Calculated properties

compound, case, method, remark, result
polar orthorhombic (Pca21) Hf0.5Zr0.5O2 with Fe on 18.8% of the cation sites and compensating vacancies on 4.69% of the O sites, "σ = 0, Hf13Zr13Fe6O61 SQS (one configuration), monodomain, direction 1 = longest axis, direction 3 = +P defined from the fluorite structure", PBEsol, "not checked against measurements; the gap is narrow, which makes responses unsure; an electronic state is unsure", elastic constant C11 305 GPa; elastic constant C22 333 GPa; elastic constant C33 327 GPa; elastic constant C23 114 GPa; elastic constant C13 103 GPa; elastic constant C12 130 GPa
polar orthorhombic (Pca21) Hf0.5Zr0.5O2 with Ga on 12.5% of the cation sites and compensating vacancies on 3.12% of the O sites, "(001) film with ε_xx = ε_yy = -2% in the film plane, one quasirandom Hf14Zr14Ga4O62 supercell, monodomain, index 1 for the long axis, index 3 for the polarization direction relative to fluorite", r²SCAN+rVV10, not checked against measurements, elastic constant C11 377 GPa; elastic constant C22 371 GPa; elastic constant C33 391 GPa; elastic constant C23 141 GPa; elastic constant C13 108 GPa; elastic constant C12 163 GPa
Ga/Y co-substituted wurtzite AlN with cation-site fractions of 4.17% Ga and 4.17% Y, "fully relaxed, single Al44Ga2Y2N48 SQS, single domain", r²SCAN+rVV10, not checked against measurements, elastic constant C11 377 GPa; elastic constant C12 141 GPa; elastic constant C13 112 GPa; elastic constant C33 358 GPa; elastic constant C44 112 GPa
wurtzite-structure Al0.83Sc0.17N with 12.5% of its cation sites occupied by Y, "fully relaxed, single Al34Sc8Y6N48 SQS, single domain", r²SCAN+rVV10, not checked against measurements, elastic constant C11 291 GPa; elastic constant C12 148 GPa; elastic constant C13 127 GPa; elastic constant C33 230 GPa; elastic constant C44 96 GPa
wurtzite-structure GaN with 41.7% of its cation sites occupied by In, "fully relaxed, single Ga28In20N48 SQS, single domain", r²SCAN, not checked against measurements, elastic constant C11 287 GPa; elastic constant C12 121 GPa; elastic constant C13 96 GPa; elastic constant C33 310 GPa; elastic constant C44 73 GPa
polar o-phase of HfO2 (Pca2₁), "(111) film, -3% biaxial strain, single domain, axis 1 = long axis, axis 3 ∥ P (fluorite reference)", r²SCAN+rVV10, not checked against measurements, elastic constant C11 484 GPa; elastic constant C22 443 GPa; elastic constant C33 408 GPa; elastic constant C23 150 GPa; elastic constant C13 156 GPa; elastic constant C12 207 GPa
Li/Ti co-substituted wurtzite AlN with cation-site fractions of 2.08% Li and 4.17% Ti, "fully relaxed, single Al45Ti2LiN48 SQS, single domain", HSE06, not checked against measurements, elastic constant C11 387 GPa; elastic constant C12 140 GPa; elastic constant C13 113 GPa; elastic constant C33 345 GPa; elastic constant C44 118 GPa
polar orthorhombic (Pca21) ZrO2 with K on 6.25% of the cation sites and compensating vacancies on 4.69% of the O sites, "σ = 0, Zr30K2O61 SQS (one configuration), monodomain, direction 1 = longest axis, direction 3 = +P defined from the fluorite structure", LDA, not checked against measurements; a more distorted form of the stress-free polar phase is lower, elastic constant C11 354 GPa; elastic constant C22 312 GPa; elastic constant C33 315 GPa; elastic constant C23 110 GPa; elastic constant C13 118 GPa; elastic constant C12 143 GPa
"HfO2:Ti (Pca2₁, Ti on 6.25% of cation sites)", "(001) film with ε_xx = ε_yy = 0% in the film plane, one quasirandom Hf30Ti2O64 supercell, monodomain, index 1 for the long axis, index 3 for the polarization direction relative to fluorite", r²SCAN+rVV10, not checked against measurements, elastic constant C11 377 GPa; elastic constant C22 409 GPa; elastic constant C33 401 GPa; elastic constant C23 127 GPa; elastic constant C13 102 GPa; elastic constant C12 140 GPa
wurtzite-structure GaN with 16.7% of its cation sites occupied by In, "(0001) film, equibiaxial strain +1%, one SQS realization (Ga40In8N48), single polarization domain", PBEsol, not checked against measurements, elastic constant C11 299 GPa; elastic constant C12 110 GPa; elastic constant C13 89 GPa; elastic constant C33 325 GPa; elastic constant C44 83 GPa
polar orthorhombic (Pca21) Hf0.5Zr0.5O2 with Al on 6.25% of the cation sites and compensating vacancies on 1.56% of the O sites, "(001) film with ε_xx = ε_yy = +1% in the film plane, one quasirandom Hf15Zr15Al2O63 supercell, monodomain, index 1 for the long axis, index 3 for the polarization direction relative to fluorite", r²SCAN, not checked against measurements, elastic constant C11 250 GPa; elastic constant C22 372 GPa; elastic constant C33 378 GPa; elastic constant C23 124 GPa; elastic constant C13 76 GPa; elastic constant C12 89 GPa
polar orthorhombic (Pca21) ZrO2 with Ba on 9.38% of the cation sites and compensating vacancies on 4.69% of the O sites, "σ = 0, Zr29Ba3O61 SQS (one configuration), monodomain, direction 1 = longest axis, direction 3 = +P defined from the fluorite structure", r²SCAN, not checked against measurements; the polar phase is strongly distorted, elastic constant C11 261 GPa; elastic constant C22 303 GPa; elastic constant C33 321 GPa; elastic constant C23 109 GPa; elastic constant C13 92 GPa; elastic constant C12 104 GPa
Mg/Hf co-substituted wurtzite Al0.75Sc0.25N with cation-site fractions of 8.33% Mg and 8.33% Hf, "fully relaxed, single Al28Sc12Hf4Mg4N48 SQS, single domain", LDA, not checked against measurements, elastic constant C11 294 GPa; elastic constant C12 156 GPa; elastic constant C13 141 GPa; elastic constant C33 163 GPa; elastic constant C44 101 GPa
polar orthorhombic (Pca21) ZrO2 with La on 3.12% of the cation sites and Ta on 3.12% of the cation sites, "stress-free, one quasi-random Zr30LaTaO64 cell, single domain, axis 1 the long one and 3 along the polarization as counted from fluorite", r²SCAN+rVV10, not checked against measurements, elastic constant C11 355 GPa; elastic constant C22 380 GPa; elastic constant C33 360 GPa; elastic constant C23 126 GPa; elastic constant C13 105 GPa; elastic constant C12 141 GPa
Ca/Ti co-substituted wurtzite GaN with cation-site fractions of 8.33% Ca and 8.33% Ti, "(0001) film, equibiaxial strain -2%, one SQS realization (Ga40Ca4Ti4N48), single polarization domain", PBEsol, not checked against measurements, elastic constant C11 311 GPa; elastic constant C12 148 GPa; elastic constant C13 110 GPa; elastic constant C33 322 GPa; elastic constant C44 69 GPa
polar o-phase of ZrO2 (Pca2_1) with Si substituting 3.12% of the cations and 3.12% of the O sites left vacant without charge compensation, "σ = 0, Zr31SiO62 SQS (one configuration), monodomain, direction 1 = longest axis, direction 3 = +P defined from the fluorite structure", r²SCAN, not checked against measurements, elastic constant C11 333 GPa; elastic constant C22 365 GPa; elastic constant C33 349 GPa; elastic constant C23 124 GPa; elastic constant C13 101 GPa; elastic constant C12 131 GPa
Ca/Si co-substituted wurtzite GaN with cation-site fractions of 25% Ca and 25% Si, "fully relaxed, single Ga24Ca12Si12N48 SQS, single domain", LDA, not checked against measurements, elastic constant C11 237 GPa; elastic constant C12 122 GPa; elastic constant C13 111 GPa; elastic constant C33 257 GPa; elastic constant C44 74 GPa
Ca/Si co-substituted wurtzite AlN with cation-site fractions of 8.33% Ca and 8.33% Si, "(0001) film, equibiaxial strain -1%, one SQS realization (Al40Ca4Si4N48), single polarization domain", PBEsol, not checked against measurements, elastic constant C11 346 GPa; elastic constant C12 140 GPa; elastic constant C13 111 GPa; elastic constant C33 331 GPa; elastic constant C44 91 GPa
polar orthorhombic (Pca21) HfO2 with Al on 6.25% of the cation sites and Ta on 6.25% of the cation sites, "σ = 0, Hf28Al2Ta2O64 SQS (one configuration), monodomain, direction 1 = longest axis, direction 3 = +P defined from the fluorite structure", r²SCAN+rVV10, not checked against measurements, elastic constant C11 350 GPa; elastic constant C22 405 GPa; elastic constant C33 406 GPa; elastic constant C23 132 GPa; elastic constant C13 98 GPa; elastic constant C12 131 GPa
wurtzite-structure AlN with 33.3% of its cation sites occupied by Y, "(0001) film, equibiaxial strain -2%, one SQS realization (Al32Y16N48), single polarization domain", r²SCAN+rVV10, not checked against measurements, elastic constant C11 260 GPa; elastic constant C12 139 GPa; elastic constant C13 132 GPa; elastic constant C33 257 GPa; elastic constant C44 59 GPa
w-Al0.67Sc0.33N with 18.8% Ge and 6.25% compensating vacancies on the cation sublattice, "fully relaxed, single Al20Sc16Ge9N48 SQS, single domain", PBEsol, not checked against measurements, elastic constant C11 253 GPa; elastic constant C12 127 GPa; elastic constant C13 108 GPa; elastic constant C33 175 GPa; elastic constant C44 87 GPa
"N-substituted o-ZrO2 (Pca2₁, polar) with N on 3.12% of anion sites and compensating vacancies on 1.56% of O sites", "σ = 0, Zr32O61N2 simulation cell, monodomain, direction 1 = longest axis, direction 3 = +P defined from the fluorite structure", r²SCAN+rVV10, not checked against measurements, elastic constant C11 376 GPa; elastic constant C22 386 GPa; elastic constant C33 388 GPa; elastic constant C23 131 GPa; elastic constant C13 115 GPa; elastic constant C12 149 GPa
Mg/Hf co-substituted wurtzite Al0.67Sc0.33N with cation-site fractions of 4.17% Mg and 4.17% Hf, "fully relaxed, single Al28Sc16Hf2Mg2N48 SQS, single domain", r²SCAN+rVV10, not checked against measurements, elastic constant C11 297 GPa; elastic constant C12 150 GPa; elastic constant C13 135 GPa; elastic constant C33 186 GPa; elastic constant C44 101 GPa
wurtzite Zn0.67Mg0.33O with In on 8.33% of the cation sites and compensating vacancies on 4.17% of the cation sites, "stress-free, one quasi-random Zn26Mg16In4O48 cell, single domain", r²SCAN+rVV10, not checked against measurements, elastic constant C11 191 GPa; elastic constant C12 124 GPa; elastic constant C13 101 GPa; elastic constant C33 98 GPa; elastic constant C44 47 GPa